Calculated properties

| Formula | Space group | Functional | Transverse acoustic velocity vT in polycrystalline form [km s⁻¹] | Debye temperature ΘD from the average sound velocity [K] |
|---|---|---|---|---|
| AlGa3P4S12Se4 | No. 1 | PET-MAD-S 1.6+D3(BJ) (machine-learned potential) | 2.406 | 278.7 |
| NaMg2AlSe2S2 | No. 42 | MACE-MPA-0 (machine-learned potential) | 2.300 | 263.1 |
| Sc5SiSe3S | No. 8 | PET-MAD-S 1.6 (machine-learned potential) | 3.545 | 430.7 |
| In4Cu4BiSb3 | No. 215 | PET-OMat-S (machine-learned potential) | 0.911 | 108.3 |
| Sr4Cu3Pd | No. 6 | PET-MAD-S 1.6 (machine-learned potential) | 1.947 | 203.5 |
| La2Cu2AlGa5 | No. 38 | r2SCAN meta-GGA | 2.761 | 341.0 |
| BaAlGaSe4 | Ama2 | PET-MAD-S 1.6 (machine-learned potential) | 1.995 | 214.0 |
| Li2InSbSe4 | I-4m2 | DFT (PBEsol) | 2.410 | 282.3 |
| HfTi3C4 | No. 64 | PET-OMat-S (machine-learned potential) | 4.540 | 665.2 |
| Y10CdAg | No. 139 | HSE06 hybrid DFT | 2.014 | 212.3 |
| Zr10Ga2CdIn3 | Fmm2 | PET-OMat-S (machine-learned potential) | 2.264 | 270.6 |
| Co4PtNi | No. 191 | DFT (PBEsol) | 2.706 | 401.7 |
| Ba2Mn2CoNiP4 | No. 21 | MACE-MPA-0 (machine-learned potential) | 2.769 | 346.6 |
| Sc6Ir3RhSn2 | No. 107 | SevenNet-0 (machine-learned potential) | 1.715 | 216.4 |
| AlGa3P2Sb2 | No. 6 | r2SCAN meta-GGA | 3.020 | 344.5 |
| ZnCdHg6Te8 | No. 6 | Stillinger-Weber (force field) | 1.446 | 150.6 |